1. lead yttrium oxide PbYO [P4/nmm]: r2SCAN formation enthalpy -2.33 eV atom⁻¹
2. osmium arsenide OsAs4 [P2_1/c]: r²SCAN+rVV10 volume 18.7 Å^3/atom
3. Sc3Co2Al [Fd-3m]: r2SCAN net magnetization 0.00 μ_B/atom
4. InAgSiSe4 [I-4]: r2SCAN theoretical bandgap 1.74 eV